At the PBEsol (partly with r2SCAN force constants) + T-matrix and Boltzmann transport level, Al on Si's site in 4H-SiC (P63mc) (4H polytype, hexagonal (h) Si site, charge -1, no free-carrier scattering, 1e20 defects/cm³, averaged over directions) (remark: the same calculation in r2SCAN missed its lab check on dopants that give free carriers; the defect's scattering is probably a little low) shows a κ_lat(200 K) of 778 W m⁻¹ K⁻¹, a κ_lat(400 K) of 247 W m⁻¹ K⁻¹ and a κ_lat(600 K) of 146 W m⁻¹ K⁻¹.